Calculated properties

compound, symmetry, method, volume [Å³/atom]
CsBrF, No. 139, r2SCAN, 30.9